With DFT-HSE06, we obtain for CdSe2O5 (No. 60) a calculated VBM–CBM gap of 4.78 eV.
Calculations on Hf26Nb2Mo4C19N13 (P4/mmm) with DFT-r2SCAN yield a formation energy per atom of -1.31 eV per atom.
Calculations on TiGe2O6 (P42/mnm) with DFT-r2SCAN yield a formation energy per atom of -2.29 eV per atom.
Calculations on TlTbS2 (No. 194) with r2SCAN+rVV10 yield a volume per atom of 25.9 Å^3/atom.
Calculations on Ti4Al2Te (No. 129) with DFT-r2SCAN yield a D_calc of 5.11 g/cm³, an E_hull (compound itself excluded from the hull) of 41 meV atom⁻¹, a cohesive energy of 4.51 eV per atom and a density of states at the Fermi energy of 0.65 per eV per atom.
With derived from HSE06, and from the study of doping limits (r2SCAN+rVV10, against HSE06's band edges), we obtain for ZnTiN2 (No. 156) a Fermi energy range ΔE_F between the two doping limits of 0.61 eV.
With DFT-r2SCAN, we obtain for MnSi2O6 (C2/c) a net magnetic moment μ of 0.00 μ_B/atom.
With DFT-r2SCAN, we obtain for InSbO4 (No. 83) a D_calc of 5.40 g/cm³, an E_hull (compound itself excluded from the hull) of 111 meV atom⁻¹ and a cohesive energy of 4.30 eV per atom. In experiments on InSbO4 (monoclinic), the density is 6.89 g/cm³.
Calculations on TaSiTe (No. 129) with r2SCAN+rVV10 yield a volume per atom of 21.0 Å^3/atom.
With r2SCAN+U, we obtain for MnAs2O6 (No. 193) a site magnetic moment (max.) of 4.37 Bohr magnetons, a volume magnetization μ_0M of 0.00 T and an energy of the lowest non-ferromagnetic order relative to the ferromagnetic state of -3 meV per magnetic atom.
Calculations on LiAcMg7Zn15N16 (P3m1) with r2SCANh yield a calculated VBM–CBM gap of 1.46 eV.
Calculations on TlPbRu2O7(100) surface (No. 74) with DFT-r2SCAN yield a surface energy per unit area of 0.92 J/m².